Computed values

Task: estimate the r²SCAN+rVV10//rev-vdW-DF2 result for the elementary step CH<sub>3</sub>CH(CH<sub>3</sub>)NCHCH<sub>3</sub>* → CH<sub>3</sub>CH(CH<sub>3</sub>)NCCH<sub>3</sub>* + H* on the Al/Cu-terminated θ-CuAl<sub>2</sub>(101) surface (remark: not checked against measurements).
Answer: ΔE<sub>rxn</sub> (species adsorbed separately) -0.14 eV

Q: What does PBEsol on HSE06 geometries give for a defect pair of aluminum-site yttrium and an aluminum monovacancy in wurtzite AlN in P6<sub>3</sub>mc (charge -2, spin 1/2, about Cs symmetry, nucleus: N with 4 Al at 1.88 to 1.91 Å, 2.88 Å from the atom with the most spin, mean of 2 alike)?
A: The isotropic hyperfine parameter A<sub>iso</sub> of ¹⁴N is 2.84 MHz, the axial part b of the ¹⁴N hyperfine interaction (A∥ = a<sub>iso</sub> + 2b) is 1.86 MHz, the C<sub>Q</sub>(¹⁴N) is -0.08 MHz and the Voronoi spin population of the atom is 0.034 electrons.

Q: What does HSE06 on r²SCAN+rVV10 geometries give for polar orthorhombic (Pca21) Hf0.5Zr0.5O2 with N on 3.12% of the anion sites and compensating vacancies on 1.56% of the O sites ((001) film at 0% biaxial strain, one quasi-random Hf16Zr16O61N2 cell, lowest unconstrained path found for polarization reversal in 32 formula units) (remark: not checked against measurements; the path passes a structure below both polar states)?
A: The energy barrier for polarization reversal is 42.8 meV per formula unit.

Q: What does optB88-vdW//rev-vdW-DF2 give for the reaction PtF6(g) + 3 SiH4(g) → Pt(s) + 3 SiF2(g) + 6 H2(g) (remark: this method missed its lab check, putting depositions too far uphill)?
A: The ΔE<sub>el</sub> for the reaction is -11.84 eV, the reaction free energy at 200 °C with each gas at 1 bar is -15.31 eV, the reaction free energy at 300 °C with each gas at 1 bar is -15.97 eV and the reaction free energy at 400 °C with each gas at 1 bar is -16.63 eV.

Task: estimate the LAK on r²SCAN geometries result for an O atom (neighbours Zn at 1.88 Å (which has 3 O), Zn at 2.05 Å (5 O), In at 2.07 Å (4 O); H at 2.26 Å; 2.26 Å from the defect) at an O vacancy with one H 3.8 Å away (charge -1; as H on metal; the missing O was bonded to 1 Ga and 2 Zn; the metals nearest to the vacant site are In at 1.6 Å, In at 1.8 Å, Zn at 1.9 Å, Zn at 3.5 Å and In at 3.6 Å) in amorphous InGaZnO_x (In/Ga/Zn molar ratio 5/1/3) (remark: such values missed their lab check; a learned potential made the glass; it may ionize in a larger cell; metals trap two of the electrons, and in HSE06 such forms are almost never as stable as charge +1).
Answer: oxygen-17 quadrupolar coupling C_Q 4.49 MHz and asymmetry η<sub>Q</sub> of the quadrupole coupling tensor 0.64

Q: What does HSE06 give for interstitial K in zinc-blende CdS in F-43m (remark: a lower state may be missing; this method missed its lab check)?
A: The highest thermodynamically stable charge state is 1 e and the lowest stable charge state q is 0.00 e.

Q: What does r2SCAN give for O_i defect in amorphous Ga-Zn oxide, cation ratio Ga:Zn = 1:5 (charge -2, as an oxide ion, with O bonded to Ga at 1.94 Å, Zn at 1.94 Å, Zn at 1.96 Å, Zn at 2.27 Å) (remark: a learned potential made the glass)?
A: The highest defect-mode frequency in the harmonic, fixed-host approximation is 543 cm^-1 and the net atomic charge of that O from Bader analysis is -1.32 e.

Task: estimate the RPBE-D3//r²SCAN+rVV10 result for Ti(OMe)4 adsorbed on bare monoclinic ZrO2(-111) (associative (non-dissociative) adsorption at 0.75 nm⁻²) (remark: not checked against measurements; counts from the monomer, though the vapour can be largely dimers).
Answer: adsorption energy, defined as E(adsorbate/surface) − E(surface) − E(free adsorbate) -2.78 eV

Q: What does r2SCAN give for an O atom (bonded to 2 Ga and 2 Zn; to 1 Ga and 2 Zn without the defect; 3.62 Å from the defect) at an O vacancy (charge +2; the missing O was bonded to 1 Ga and 3 Zn; nearest metals Zn at 2.0 Å, Zn at 2.1 Å, Zn at 2.1 Å, Ga at 2.5 Å and Zn at 3.2 Å) in amorphous InGaZnO_x (In/Ga/Zn molar ratio 1/3/6) (remark: not checked against measurements; a learned potential made the glass; without the cell's charged background, about 0.2 eV higher per unit of positive charge; with the core hole its sign may differ)?
A: The O 1s binding energy shift in the initial-state approximation, relative to the O mean in the pristine film is 0.10 eV and the initial-state O 1s core-level shift (CLS) from the same atom's binding energy in the pristine structure is 0.05 eV.

Task: estimate the PBEsol ΔSCF on r²SCAN+rVV10 geometries result for an O atom (bonded to N, and to Hf of the surface) of intact adsorbed Co(CO)3(NO) on surface-hydroxylated m-HfO<sub>2</sub>(-111) (2.3 OH_t and 2.3 OH_br per nm²) (areal coverage of 0.76 per square nanometer) (remark: not checked against measurements; a bond of the surface opens).
Answer: O 1s binding energy shift relative to O bonded to N in gas-phase Co(CO)<sub>3</sub>(NO) -2.41 eV

Q: What does r2SCAN give for co-substituted orthorhombic HfO<sub>2</sub> (space group Pbcn, No. 60) with 3.12% La occupancy of the cation sites and 1.56% H occupancy of the anion sites (zero pressure, one Hf<sub>31</sub>LaO<sub>63</sub>H SQS) (remark: not checked against measurements)?
A: The shortest axis of the pseudocubic unit cell is 4.930 Å, the pseudocubic lattice parameter b<sub>pc</sub>, with a<sub>pc</sub> ≤ b<sub>pc</sub> ≤ c<sub>pc</sub> is 5.231 Å and the longest pseudocubic axis is 5.738 Å.

Task: estimate the ωB97X-D3(BJ) result for the gas-phase formation of Ta(CH<sub>3</sub>O)<sub>4</sub>I and CH<sub>3</sub>OH from Ta(CH<sub>3</sub>O)<sub>5</sub> and HI by protonolysis.
Answer: ΔS<sub>r</sub>(T = 298 K, P = 1 bar) 7.1 J/(mol K) and ZPE contribution to the enthalpy of reaction 14.1 kJ/mol

Q: What does HSE06 give for a defect pair of hafnium-site yttrium and an interstitial hydrogen atom in zircon-type HfSiO<sub>4</sub> (charge -1, spin 1/2, about C1 symmetry, nucleus: O with 1 Si at 1.65 Å and 2 Hf at 2.13 to 2.20 Å, 2.11 Å from the atom with the most spin) (remark: this charge is never the stable one; the sign means little, as η is near 1)?
A: The ¹⁷O quadrupolar coupling constant C<sub>Q</sub> is 2.78 MHz and the asymmetry of the EFG tensor is 0.92.

Task: estimate the LAK on r²SCAN geometries result for an In atom (with a share of the trapped electrons; neighbours O at 2.17, 2.21, 2.24, 2.32 and 2.33 Å; nearest metal Ga at 2.66 Å; 1.94 Å from the defect) at an O vacancy holding one H (charge -1; as H on metal; the missing O was bonded to 1 In and 2 Ga; nearest metals Ga at 1.7 Å, In at 1.9 Å, Ga at 2.1 Å, Ga at 3.1 Å and Ga at 3.6 Å) in amorphous In-Ga oxide (In:Ga = 1:5) (remark: such values missed their lab check, which had only other elements; a learned potential made the glass; metals trap two of the electrons, and in HSE06 such forms are almost never as stable as charge +1).
Answer: quadrupole coupling constant C_Q of ¹¹⁵In -251 MHz and asymmetry η<sub>Q</sub> of the quadrupole coupling tensor 0.48

Q: What does PBEsol ΔSCF on r²SCAN+rVV10 geometries give for a C atom (bonded to H and 2 O) of intact adsorbed HCOOH on bare, unpassivated (110) In<sub>0.5</sub>Ga<sub>0.5</sub>As (areal coverage of 0.69 per square nanometer) (remark: its lab check passed, but had no case like this; the alloy is an ordered stand-in; less sure, as electrons probably drifted into a level that the hole pulls down)?
A: The E<sub>B</sub>(C 1s) (adsorbate-free surface E<sub>vac</sub> = 0, calibrated to one experimental line) is 292.97 eV.

Task: estimate the r²SCAN+rVV10 result for W_2/Si(100)-(2×1) with each dimer capped by one OH and one H, all OH groups lying along one side of the row (best structure found, including reacted configurations) (remark: this method missed its lab check; an atom lies within the surface; the lowest form lies wholly beneath the top layer; it reacts with the surface, and a lower structure may well be missing).
Answer: energy per atom relative to the bulk metal 3.01 eV

Q: What does harmonic transition-state theory on optB88-vdW//rev-vdW-DF2 give for Ti(CH<sub>3</sub>)Cl<sub>3</sub>* dissociation to Ti(CH<sub>3</sub>)Cl<sub>2</sub>* and Cl* on CH<sub>3</sub>-precovered (8.8 nm⁻²), Si-terminated C54-TiSi<sub>2</sub>(111) (cell cross-section 1.36 nm^2) (remark: the same calculation in rev-vdW-DF2 missed its lab check on clean surfaces' barriers; the barrier may be too high, as the path starts above the reactants' lowest state; the surface itself rearranges; the layer rearranges into a higher form than its reference, and a lower one may exist; may include a further rebuilding of the surface; may be too fast, as any rise to the separated fragments isn't counted)?
A: The log10 of the probability of reaction per impinging gas molecule at 300 °C, provided the layer does not block it is -19.4.

Task: estimate the HSE06 (partly with r²SCAN force constants) + T-matrix and Boltzmann transport result for Nb on Ge's site in diamond-cubic Ge in Fd-3m (charge +1, Nb relaxed off the site, like an interstitial beside a vacancy, no free-carrier scattering, 1e20 defects/cm³) (remark: the same calculation in r2SCAN missed its lab check on dopants that give free carriers; rough, as its electronic state depends on the k-points; the force constants are rough).
Answer: κ<sub>ph</sub> at 300 K for a 20 nm phonon-boundary scattering length 5.20 W/(m·K), κ<sub>ph</sub> at 300 K for a 100 nm phonon-boundary scattering length 8.66 W/(m·K) and κ<sub>ph</sub> at 300 K for a 1000 nm phonon-boundary scattering length 15.1 W/(m·K)

Task: estimate the RPBE//rev-vdW-DF2 result for the reaction HCOOH* → HCOO* + H* on Ru(0001) precovered with 1.3 DMBD per nm² (1.59 nm² cell, dmbd: 2,3-dimethylbutadiene) (remark: the clean surface's cell may differ in width).
Answer: change in transition-state energy from the clean surface, with both energies relative to the gas -0.02 eV

Task: estimate the r2SCAN result for polar orthorhombic (Pca21) HfO<sub>2</sub> with Sr on 6.25% of the cation sites and compensating vacancies on 3.12% of the O sites (biaxially strained (0%) (111) film, single Hf<sub>30</sub>Sr<sub>2</sub>O<sub>62</sub> SQS, coherent polarization reversal through the tetragonal structure) (remark: not checked against measurements; the tetragonal structure is distorted).
Answer: energy barrier for polarization reversal 72.6 meV per formula unit, total energy change on polarization reversal with the dopant configuration frozen 69.9 meV per formula unit and spontaneous polarization P<sub>s</sub> (half the switched charge along c) 40.1 μC/cm²

Q: What does LAK on r²SCAN geometries give for a Zn atom (bonded to 4 O; 3.63 Å from the defect) at an O vacancy (charge +2; the missing O was bonded to 2 Ga and 1 Zn; nearest metals Zn at 2.8 Å, Ga at 2.9 Å, Ga at 3.0 Å, Zn at 3.0 Å and Ga at 3.3 Å) in amorphous Ga-Zn oxide (Ga:Zn = 1:2) (remark: such values missed their lab check; a learned potential made the glass; includes a lasting rearrangement of the glass)?
A: The ⁶⁷Zn NMR quadrupolar coupling parameter C_Q is 23.0 MHz.

Q: What does r²SCAN on r²SCAN+rVV10 geometries give for an O atom (in CoHO2; bonded to H and O) of the adsorbed product of the step O-Co(C5H5)* + H2O2 → O-Co(OOH)* + CpH (earlier: CoCp2 binds at O-H and loses Cp as CpH) on hydroxylated α-cristobalite SiO<sub>2</sub>(101) (single silanols, 4.9 OH/nm²) (areal coverage of 0.61 per square nanometer) (remark: the product may have lower forms)?
A: The ground-state Bader charge of O is -0.65 e, the atoms-in-molecules (AIM) charge on O with the core vacancy present and its charge counted is -0.62 e and the number of electrons gained by the adsorbate on core-hole formation from Bader analysis, which overestimates the charge transfer is 0.28.

Task: estimate the r²SCAN on HSE06 geometries result for vanadium (V, which isn't a vacancy) on Si's site in 4H-SiC in P63mc (4H polytype, charge 0, spin 1/2, on the quasi-cubic site of Si, about Cs symmetry, nucleus: Si with 4 C at 1.87 to 1.90 Å, 3.07 Å from the atom with the most spin, mean of 2 alike) (remark: the isotropic part lacks core polarization).
Answer: ²⁹Si isotropic hf coupling (A<sub>xx</sub> + A<sub>yy</sub> + A<sub>zz</sub>)/3 -32.2 MHz and anisotropic part b of the silicon-29 hyperfine interaction (where A∥ = a + 2b) -1.65 MHz

Q: What does binary-encounter-Bethe (BEB) theory on G0W0 levels//ωB97X-D3(BJ) give for gaseous AlMe(OMe) (name: methoxo(methyl)aluminium) (remark: not checked against measurements)?
A: The 50 eV total electron ionisation (EI) cross-section is 11.0 Å², the 70 eV total electron ionisation (EI) cross-section is 11.5 Å², the 100 eV total electron ionisation (EI) cross-section is 11.1 Å², the 200 eV total electron ionisation (EI) cross-section is 8.64 Å², the 500 eV total electron ionisation (EI) cross-section is 5.02 Å² and the 1000 eV total electron ionisation (EI) cross-section is 3.03 Å².